DFT results

DFT (r2SCAN) run on SrMg6Ga2 (P4/mmm) finished: mean Bader charge (Sr) = 1.35 e, mean Bader charge (Mg) = 0.54 e, mean Bader charge (Ga) = -2.28 e
r2SCAN shifted to the HSE06 gap run on δ-Lu₆UO₁₂ finished: refractive index at 589 nm (across c) = 2.05, refractive index at 589 nm (along c) = 2.01
r2SCAN+U run on MgMoF6 (P-31c) finished: net magnetic moment = 0.00 μB/atom
DFT (r2SCAN) run on La-Sc-Cu-Sn compound LaScCu₂Sn₂ (#164) finished: electrons per atom (filled shells, La 5d) = 2.2, band centre from the Fermi level (filled shells, La 5d) = -2.02 eV, electrons per atom (filled shells, La 4f) = 0.1, band centre from the Fermi level (filled shells, La 4f) = -1.46 eV, electrons per atom (filled shells, Sc 3d) = 1.9, band centre from the Fermi level (filled shells, Sc 3d) = -2.14 eV
r2SCAN+U run on SrMn2CrF8 (Cmmm) finished: electron density of states mass = 0.61 m_e, effective density of conduction states at 300 K = 1.2e+19 per cm³, distance to the next conduction band of its spin = 0.20 eV, hole mass = 5.8 m_e, hole density of states mass = 11 m_e, effective density of valence states at 300 K = 9.7e+20 per cm³
r2SCAN+rVV10 run on K₂LiCdCl₅ (potassium lithium cadmium chloride) (#36) finished: distance to the next valence band = 0.00 eV
DFT (r2SCAN) run on Sc4SiCBi (Cmcm) finished: states at the Fermi level per eV per atom of its element (Sc 3d) = 1.10, states at the Fermi level per eV per atom of its element (Si 3p) = 0.094, states at the Fermi level per eV per atom of its element (C 2p) = 0.044, states at the Fermi level per eV per atom of its element (Bi 6s) = 0.007, states at the Fermi level per eV per atom of its element (Bi 6p) = 0.046
DFT (r2SCAN) run on Pd-In compound PdIn₄ (#123) finished: plasma frequency = 7.25 eV, rms Fermi velocity = 10.8 ×10⁵ m/s, resistivity times mean free path = 10.5 ×10⁻¹⁶ Ω m², lowest plasma frequency = 7.07 eV, highest plasma frequency = 7.58 eV, resistivity times mean free path along best axis = 9.67 ×10⁻¹⁶ Ω m²
DFT (r2SCAN) run on YCuSe2 (P-421m) finished: calculated band gap = 1.28 eV
DFT (r2SCAN) run on La5PdZn4 (P4/mmm) finished: resistivity times mean free path along worst axis = 23.4 ×10⁻¹⁶ Ω m²
hybrid DFT (HSE06) run on SrLaON (#160) finished: calculated least direct gap = 2.68 eV, calculated band gap with spin-orbit coupling = 2.61 eV
r2SCAN+rVV10 run on C₁₆H₁₄CuI₂N₂O₅ (#2) finished: electrons per atom (filled shells, C 2p) = 2.6, band centre from the valence band top (filled shells, C 2p) = -5.33 eV, electrons per atom (filled shells, O 2p) = 4.8, band centre from the valence band top (filled shells, O 2p) = -3.58 eV, electrons per atom (filled shells, I 5p) = 5.0, band centre from the valence band top (filled shells, I 5p) = -1.38 eV
DFT (r2SCAN) run on CaTi2O5 (Cmcm) finished: electron mass (along a) = 0.92 m_e, electron mass (along c) = 1.1 m_e, electron mass (along b) = 42 m_e
DFT (r2SCAN) run on La-Zr-Ti-Ir compound LaZrTiIr₂ (#119) finished: width of hyperbolic range = 0.00 eV, mean interband ε2 from 800 to 2500 nm = 28
DFT (r2SCAN) run on Sc₆Ge₂SbTe₃ (#12) finished: elastic constant (C46) = -6.1 GPa
DFT (r2SCAN) run on kotoite-type Mg₃(BO₃)₂ finished: elastic constant (C44) = 60.6 GPa, elastic constant (C55) = 93.4 GPa, elastic constant (C66) = 75.6 GPa
DFT (r2SCAN) run on La-Au-Ga compound LaAu₃Ga₄ (#123) finished: plasma frequency = 5.63 eV, rms Fermi velocity = 7.50 ×10⁵ m/s, resistivity times mean free path = 12.8 ×10⁻¹⁶ Ω m², lowest plasma frequency = 4.06 eV, highest plasma frequency = 6.27 eV, resistivity times mean free path along best axis = 10.5 ×10⁻¹⁶ Ω m²
r2SCAN+rVV10 run on CuHgSBr (Pmma) finished: nearest neighbours (Cu–S) = 2.23 Å, nearest neighbours (Hg–S) = 2.39 Å, nearest neighbours (Cu–Br) = 2.43 Å
r2SCAN + spin-orbit coupling run on SrPdWO6 (P312) finished: valence spin splitting = 110 meV, conduction spin splitting = 20 meV
DFT (r2SCAN) run on double perovskite Sr₂DyNbO₆ finished: electron mass (along b) = 0.89 m_e, electron mass (along a) = 1.0 m_e, electron mass (normal to the ab plane) = 1.2 m_e
DFT (r2SCAN) run on Co-Ag-Al compound CoAgAl₂ (#123) finished: unscreened plasma energy of free electrons = 5.72 eV, least unscreened plasma energy over polarisations = 4.62 eV, lowest plasmon = 16.83 eV, sunlight absorbed by an opaque piece = 43 %, daylight through a 10 nm film = 29 %, width of hyperbolic range = 0.00 eV
DFT (r2SCAN) run on Y2Ta4Zn3C3 (C2/c) finished: electrons per atom (filled shells, C 2p) = 3.3, band centre from the Fermi level (filled shells, C 2p) = -4.10 eV
r2SCAN+U run on Cs₂InPuBr₆ (cesium indium plutonium bromide) (#14) finished: mean Bader charge (Cs) = 0.87 e, mean Bader charge (In) = 0.76 e, mean Bader charge (Pu) = 1.93 e, mean Bader charge (Br) = -0.74 e
r2SCAN+rVV10 run on Ag₂CdGeTe₃Se (#8) finished: distance to the next valence band = 0.01 eV